Calculated properties

Crystal, Symmetry, Theory, Atomic volume [Å^3/atom]
VWFe2, P4/mmm, PET-OMat-S (machine-learned potential), 12.4
Ag2Ga2SeTe3, "C2, #5", MACE-MPA-0 (machine-learned potential), 30.2
RuNi, P3m1, MACE-MPA-0 (machine-learned potential), 12.6
La2PtPdAs2, P-6m2, r²SCAN, 22.5
Cu3O5Sr2, "Cmmm, #65", SevenNet-0 (machine-learned potential), 13.6
B4SrTi, "Cmmm, #65", GGA-PBEsol, 10.7
Co3Ni, R-3m, SevenNet-l3i5 (machine-learned potential), 10.9
As2Mg4N, "Fmmm, #69", r²SCAN, 16.7